{"formula": "Nb10Si6C", "sg": "P-31m", "case": "neutral Si vacancy, 34-atom cell, from the pure elements", "xc": "MACE-MPA-0 (machine-learned potential)", "formation enthalpy [eV]": 3.18}
{"formula": "VNb₂C₂(001) surface", "sg": "C2/m", "case": "16.5 Å film", "xc": "r2SCAN", "average DOS within approximately ±0.2 eV of the Fermi level [states/eV per atom]": 0.535}
{"formula": "SnNi₂U₂(100) surface", "sg": "P4/mbm", "case": "13.3 Å film", "xc": "LDA", "average DOS within approximately ±0.2 eV of the Fermi level [states/eV per atom]": 1.993, "electron spin polarization in an energy window around E_F [%]": 37.70, "maximum site-projected spin moment [Bohr magnetons]": 1.047}
{"formula": "Nb2MoTe6", "sg": "C2/m", "xc": "r2SCAN+D3(BJ)", "lattice parameter a [Å]": 17.54, "unit-cell parameter b [Å]": 3.635, "c-axis lattice parameter [Å]": 8.066, "ρ_calc [g/cc]": 7.264, "average nearest-neighbor distance [Å]": 2.722, "lattice angle β of the conventional cell [degrees]": 111.4}
{"formula": "PtCoO₄", "sg": "I4₁md", "case": "substitutional iron impurity at the cobalt site, 1 in 4", "xc": "r2SCAN", "remark": "doubtful", "electron spin polarization in an energy window around E_F [%]": -25.17, "net μ_spin per cell [Bohr magnetons]": 8.529, "maximum site-projected spin moment [Bohr magnetons]": 3.589}
{"formula": "Sr7Au3", "sg": "P63mc", "case": "Ba substituting for Sr (site 1 of 3), 7.14% Ba", "xc": "r2SCAN+SOC", "average DOS within approximately ±0.4 eV of the Fermi level [states/eV per atom]": 0.807}
{"formula": "Hg₂Sn₄Se₃Te₃", "sg": "Pm", "xc": "HSE06", "E_onset (α = 10 μm⁻¹) [eV]": 1.448, "reflectance R at λ = 589 nm [%]": 49.63, "RI at 589 nm": 4.201, "absorption index k at 589 nm": 2.512, "RI at 193 nm": 1.317, "absorption index k at 193 nm": 1.701}
{"formula": "MoGeO₄", "sg": "I4₁md", "case": "neutral molybdenum vacancy, 24-atom cell, from the pure elements", "xc": "r2SCAN", "formation enthalpy [eV]": 5.08}
{"formula": "Ti₅ZrN₆", "sg": "P4/mmm", "xc": "r2SCAN+SOC", "average DOS within approximately ±0.4 eV of the Fermi level [states/eV per atom]": 0.399}
{"formula": "Ga₂SeS", "sg": "Pm", "case": "two-dimensional crystal, 2 layers", "xc": "LDA", "m_h* (harmonic average over directions) [m_e]": 2.820}
{"formula": "Ni₇B₃", "sg": "P6₃mc", "case": "neutral nickel vacancy (site 1 of 3), 40-atom cell", "xc": "r2SCAN", "average outward breathing displacement of the defect's nearest neighbours [Å]": -0.109, "largest host-atom relaxation distance [Å]": 0.109}
{"formula": "MgSbSe₂I(010) surface", "sg": "C2/m", "case": "8.1 Å film", "xc": "r2SCAN+D3(BJ)-ATM+SOC", "remark": "doubtful: it includes the strain energy of another functional's geometry", "E_surf [J/m²]": 0.44}